Simulation summary

AuCuF$_6$ in No. 148 was studied in r2SCAN meta-GGA, where its lattice constant a equals 5.263 Å, its lattice constant c equals 13.78 Å, its density equals 5.645 g/cm³, its mean distance to the nearest neighbour equals 1.954 Å and its shortest distance between two atoms equals 1.946 Å.